First-principles data

We ran DFT-r2SCAN on the (10-10) surface of Cu5Al in P-62m (3.8 Å film) and found that its electron work function is 4.27 eV.